Q: What does DFT-PBEsol give for a (110) film of CoSi2 (about 9 Å thick)?
A: The E_vac − EF is 4.93 eV.

Task: estimate the DFT-PBE result for the (010) face of orthorhombic CoPtNi (Imm2, no. 44) (7.3 Å thick film).
Answer: E_vac − EF 4.87 eV

Q: What does DFT-r2SCAN give for the (11-20) surface of WC (P63mc) (9.4 Å film)?
A: The E_vac − EF is 4.54 eV.
Measurements on WC (P-6m2) find a work function of 4.3 eV (approximate value).

Q: What does SCAN give for the point defect Pb_Ga (site 4 of 4) in a sheet of ordered GaSe0.75S0.25 (1 out of 16) (remark: doubtful)?
A: The E_vac − EF is 4.60 eV.

Q: What does DFT-PBEsol give for a thin (001)-oriented layer of columbium (Nb) (≈10 Å thick, Nb → Ag substitution at the outermost Nb sites)?
A: The E_vac − EF is 4.54 eV.

Q: What does DFT-PBEsol give for the (001) face of B20 manganese silicide (P213, no. 198) (4.5 Å thick film)?
A: The E_vac − EF is 4.46 eV.

Q: What does PBE+D3(BJ) give for a 2D sheet of monoclinic PdTaNbSe6 (Cm, no. 8) (2L)?
A: The E_vac − EF is 5.15 eV.

Q: What does RPBE+U give for a thin (010)-oriented layer of TiSnO4 (~10 Å thick ({110} of the parent tetragonal lattice), outermost O replaced by S)?
A: The E_vac − EF is 5.68 eV.

Task: estimate the DFT-PBE result for the (100) surface of Cu2MnSn (Ama2) (4.3 Å film) (remark: not the ground state).
Answer: E_vac − EF 4.21 eV

Q: What does DFT-PBE give for the (110) surface of TiTaRu2 (Fm-3m) (4.4 Å film)?
A: The E_vac − EF is 4.30 eV.

Q: What does DFT-PBE give for the point defect Sn_Bi (site 1 of 3) in a sheet of Bi3SbSe3Te3 (1 out of 6) (remark: doubtful)?
A: The E_vac − EF is 5.34 eV.

Q: What does DFT-PBEsol give for the (010) face of orthorhombic PdNiSi (Amm2, no. 38) (5.6 Å thick film)?
A: The E_vac − EF is 4.88 eV.

Task: estimate the DFT (LDA) result for a thin (0001)-oriented layer of metallic silver (Ag) (around 7 Å in thickness).
Answer: E_vac − EF 4.87 eV

Q: What does DFT-PBEsol give for the (100) face of monoclinic ordered W0.5Mo0.5Si2 (C2/m, no. 12) (3.9 Å thick film)?
A: The E_vac − EF is 4.46 eV.

Task: estimate the DFT (LDA) result for the (0001) face of rhombohedral Nb2WMo2 (R-3m, no. 166) (9.2 Å thick film).
Answer: E_vac − EF 3.78 eV

Q: What does DFT-PBEsol give for the (100) face of orthorhombic PdNiSi2 (Pmn21, no. 31) (5.1 Å thick film)?
A: The E_vac − EF is 4.57 eV.